{"compound": "non-crystalline Ga2O3", "system": "Ga atom (with a share of the trapped electrons; neighbours O at 1.82, 1.90 and 2.01 Å; nearest metal Ga at 2.48 Å; 1.53 Å from the defect) at an O vacancy with one H 2.6 Å away (charge -1; as H on metal; the missing O was bonded to 4 Ga; the metals nearest to the vacant site are Ga at 1.5 Å, Ga at 1.8 Å, Ga at 2.3 Å, Ga at 2.3 Å and Ga at 3.3 Å)", "method": "r2SCAN", "remark": "a learned potential made the glass; metals trap two of the electrons", "gain of s electrons in the atom's sphere (relative to the same atom without the defect)": 0.11}
{"compound": "a-In-Zn-O (cation ratio In:Zn = 1:3)", "system": "Zn atom (with a share of the trapped electrons; neighbours O at 1.90, 2.01 and 2.10 Å; nearest metal Zn at 2.49 Å; 4.36 Å from the defect) at interstitial H (charge -1; as a hydroxyl; nearest metals Zn at 2.2 Å, Zn at 2.4 Å, Zn at 2.5 Å, Zn at 2.5 Å and Zn at 2.6 Å)", "method": "r2SCAN", "remark": "a learned potential made the glass; it may ionize in a larger cell; metals trap two of the electrons, and in HSE06 such forms are almost never as stable as charge +1", "gain of s electrons in the atom's sphere (relative to the same atom without the defect)": 0.07}
{"compound": "a-In-Ga-O (cation ratio In:Ga = 3:1)", "system": "In atom (with a share of the trapped electrons; neighbours O at 2.09, 2.22, 2.27 and 2.29 Å; nearest metal In at 2.86 Å; 2.52 Å from the defect) at interstitial H (charge -1; as a hydroxyl; nearest metals In at 2.5 Å, In at 2.6 Å, In at 2.8 Å, In at 3.0 Å and In at 3.3 Å)", "method": "r2SCAN", "remark": "a learned potential made the glass; it may ionize in a larger cell; metals trap two of the electrons, and in HSE06 such forms are almost never as stable as charge +1", "gain of s electrons in the atom's sphere (relative to the same atom without the defect)": 0.15}
{"compound": "a-Ga-Zn-O (cation ratio Ga:Zn = 1:5)", "system": "Ga atom (with a share of the trapped electrons; neighbours O at 1.89, 1.90 and 1.90 Å; nearest metal Zn at 2.42 Å; 1.62 Å from the defect) at an O vacancy (charge 0; the missing O was bonded to 1 Ga and 3 Zn; nearest metals Zn at 1.6 Å, Ga at 1.6 Å, Zn at 2.4 Å, Zn at 2.4 Å and Ga at 3.2 Å)", "method": "r2SCAN", "remark": "a learned potential made the glass", "gain of s electrons in the atom's sphere (relative to the same atom without the defect)": 0.10}
{"compound": "amorphous InGaZnO4 (cooled at 3 K/ps)", "system": "In atom (with a share of the trapped electrons; neighbours O at 2.18, 2.21 and 2.24 Å; nearest metal Ga at 2.66 Å; 1.88 Å from the defect) at an O vacancy holding one H (charge -1; as H on metal; the missing O was bonded to 1 In, 1 Ga and 1 Zn; nearest metals Ga at 1.6 Å, In at 1.9 Å, Zn at 1.9 Å, Ga at 3.2 Å and In at 3.5 Å)", "method": "r2SCAN", "remark": "a learned potential made the glass; metals trap two of the electrons, and in HSE06 such forms are almost never as stable as charge +1; includes a lasting rearrangement of the glass", "gain of s electrons in the atom's sphere (relative to the same atom without the defect)": 0.18}
{"compound": "a-InGaZnO (In:Ga:Zn = 1:1:2)", "system": "Ga atom (with a share of the trapped electrons; neighbours O at 1.88, 1.89 and 1.90 Å; nearest metal In at 2.67 Å; 1.61 Å from the defect) at an O vacancy (charge 0; the missing O was bonded to 1 In, 1 Ga and 2 Zn; nearest metals Ga at 1.6 Å, In at 1.6 Å, Zn at 2.7 Å, Zn at 2.9 Å and Ga at 3.1 Å)", "method": "r2SCAN", "remark": "a learned potential made the glass", "gain of s electrons in the atom's sphere (relative to the same atom without the defect)": 0.08}
{"compound": "a-InGaZnO (In:Ga:Zn = 1:2:1)", "system": "Ga atom (with a share of the trapped electrons; neighbours O at 1.86, 1.87 and 1.92 Å; nearest metal In at 2.64 Å; 1.7 Å from the defect) at an O vacancy (charge 0; the missing O was bonded to 1 In, 1 Ga and 1 Zn; nearest metals In at 1.3 Å, Ga at 1.7 Å, Zn at 3.2 Å, In at 3.4 Å and Zn at 3.5 Å)", "method": "r2SCAN", "remark": "a learned potential made the glass; includes a lasting rearrangement of the glass", "gain of s electrons in the atom's sphere (relative to the same atom without the defect)": 0.07}
{"compound": "a-In-Ga-O (cation ratio In:Ga = 1:1)", "system": "In atom (with a share of the trapped electrons; neighbours O at 2.04, 2.17, 2.22 and 2.44 Å; nearest metal Ga at 2.79 Å; 1.78 Å from the defect) at an O vacancy with one H 4.3 Å away (charge -1; as H on metal; the missing O was bonded to 1 In and 2 Ga; the metals nearest to the vacant site are Ga at 1.6 Å, Ga at 1.7 Å, In at 1.8 Å, Ga at 2.7 Å and Ga at 4.2 Å)", "method": "r2SCAN", "remark": "a learned potential made the glass; metals trap two of the electrons, and in HSE06 such forms are almost never as stable as charge +1", "gain of s electrons in the atom's sphere (relative to the same atom without the defect)": 0.12}
{"compound": "a-In-Zn-O (cation ratio In:Zn = 1:2)", "system": "Zn atom (with a share of the trapped electrons; neighbours O at 1.95, 2.01 and 2.07 Å; nearest metal Zn at 2.53 Å; 1.65 Å from the defect) at an O vacancy (charge 0; the missing O was bonded to 1 In and 3 Zn; nearest metals Zn at 1.5 Å, Zn at 1.7 Å, Zn at 1.8 Å, In at 2.8 Å and In at 2.9 Å)", "method": "r2SCAN", "remark": "a learned potential made the glass", "gain of s electrons in the atom's sphere (relative to the same atom without the defect)": 0.06}
{"compound": "amorphous In-Ga-Zn oxide (In:Ga:Zn = 2:1:1)", "system": "Ga atom (with a share of the trapped electrons; neighbours O at 1.85, 1.90 and 1.90 Å; nearest metal Ga at 2.43 Å; 1.11 Å from the defect) at an O vacancy (charge 0; the missing O was bonded to 1 In and 2 Ga; nearest metals Ga at 1.1 Å, Ga at 1.7 Å, In at 2.6 Å, In at 3.0 Å and Zn at 3.3 Å)", "method": "r2SCAN", "remark": "a learned potential made the glass", "gain of s electrons in the atom's sphere (relative to the same atom without the defect)": 0.14}
{"compound": "amorphous In-Ga-Zn oxide (In:Ga:Zn = 5:1:6)", "system": "Zn atom (with a share of the trapped electrons; neighbours O at 1.95, 1.97 and 2.12 Å; nearest metal Zn at 2.60 Å; 1.74 Å from the defect) at an O vacancy (charge 0; the missing O was bonded to 4 Zn; nearest metals Zn at 1.5 Å, Zn at 1.6 Å, Zn at 1.7 Å, Zn at 2.9 Å and Zn at 3.2 Å)", "method": "r2SCAN", "remark": "a learned potential made the glass", "gain of s electrons in the atom's sphere (relative to the same atom without the defect)": 0.06}
{"compound": "a-InGaZnO (In:Ga:Zn = 2:1:2)", "system": "In atom (with a share of the trapped electrons; neighbours O at 2.07, 2.12, 2.27 and 2.43 Å; nearest metal Zn at 2.56 Å; 2.67 Å from the defect) at interstitial H (charge -1; as a hydroxyl; nearest metals Zn at 2.4 Å, Zn at 2.5 Å, In at 2.7 Å, In at 2.9 Å and In at 3.0 Å)", "method": "r2SCAN", "remark": "a learned potential made the glass; it may ionize in a larger cell; metals trap two of the electrons, and in HSE06 such forms are almost never as stable as charge +1; includes a lasting rearrangement of the glass", "gain of s electrons in the atom's sphere (relative to the same atom without the defect)": 0.16}
{"compound": "a-InGaZnO (In:Ga:Zn = 2:3:1)", "system": "In atom (with a share of the trapped electrons; neighbours O at 2.11, 2.12 and 2.12 Å; nearest metal In at 2.70 Å; 3.25 Å from the defect) at interstitial H (charge -1; as a hydroxyl; nearest metals Ga at 2.4 Å, Ga at 2.5 Å, In at 2.6 Å, Ga at 2.8 Å and In at 3.2 Å)", "method": "r2SCAN", "remark": "a learned potential made the glass; the structure isn't a minimum in HSE06; metals trap two of the electrons, and in HSE06 such forms are almost never as stable as charge +1", "gain of s electrons in the atom's sphere (relative to the same atom without the defect)": 0.15}